Computed values

With OFR2, we obtain for hexagonal YCo₃B₂ [#191] a density of states N(E) averaged over approximately EF ± 0.2 eV of 0.537 states/eV per atom.